DFT results

compound	symmetry	method	net magnetization [μ_B/atom]
C₃Cr₂V₂	Cmcm	r2SCAN meta-GGA	0.0